PBEsol run on isolated Au adatom on Pt(111) under 3% biaxial tensile strain finished: shortest adatom–Pt bond length at the saddle point of the hop with the lowest activation energy = 2.58 Å, zTS − z_top(clean) for the lowest-barrier hop = 1.99 Å, Bader charge at the transition state of the lowest-barrier hop = -0.01 e, absolute Hirshfeld spin moment of the adatom at the saddle point of the easiest hop = 0.00 μB